DFT results

[TeO₂(H₃SiO₄)(OH)₃]2− in water (octahedral, singlet, ligand bound by 1 O, protonated at O ×3; ligand, in any protonation state: silicate) was studied in ωB97M-V/SMD//B3LYP-D4 with no outer waters, where its net atomic charge of tellurium from intrinsic atomic orbitals equals 2.75 e, its Σq_IAO over the H₃SiO₄ ligand equals -0.82 e, its average IAO charge per hydroxide ligand equals -0.54 e, its average partial charge on an oxo oxygen atom from intrinsic atomic orbital analysis equals -1.15 e and its partial charge on the most positive H atom from intrinsic atomic orbital analysis equals 0.422 e.